According to LAK, Zn2CdMg3O6 (Cm, #8) (biaxially strained by +2% in the (001) plane, cell otherwise fixed) has an effective mass of electrons of 0.29 m0.